Simulation summary

Formula, Symmetry, Theory, Result
Ag2Mo3OSe6, P-62m, DFT (r2SCAN), mean Bader basin volume (Ag) 23.3 Å³; mean Bader basin volume (Mo) 14.0 Å³; mean Bader basin volume (O) 17.5 Å³; mean Bader basin volume (Se) 21.4 Å³
cesium rubidium actinium fluoride (CsRb2AcF6), C2/m, r²SCAN shifted to the HSE06 gap, onset of direct absorption at 1 per μm 7.80 eV; theoretical onset above band gap 0.62 eV; onset of direct absorption at 10 per μm 8.81 eV; direct absorption at 589 nm 0.00 per μm; efficiency of an ideal solar cell 0.5 μm thick by direct absorption 0.0 %
Zn2Ti3O8, P63mc, hybrid DFT (HSE06), theoretical band gap 4.04 eV
TmNi2Al3 intermetallic, P6/mmm, DFT (r2SCAN), bulk modulus 127 GPa